{"formula": "low quartz (silica)", "case": "Al_Si-Cu_i pair, charge +1, spin 1/2, about C1 symmetry, nucleus: O with 1 Si at 1.64 Å, 1 Al at 1.81 Å and 1 Cu at 1.86 Å, 1.86 Å from the atom with the most spin", "xc": "HSE06", "isotropic ¹⁷O hyperfine coupling a [MHz]": -31.6, "axial ¹⁷O hyperfine coupling b (A∥ = a + 2b) [MHz]": -14.0, "quadrupole coupling eQVzz/h of ¹⁷O [MHz]": 4.76, "field-gradient asymmetry η": 0.40, "net spin on the atom (in its Voronoi cell) [electrons]": 0.074, "net s spin on the atom (in its PAW sphere) [electrons]": 0.004}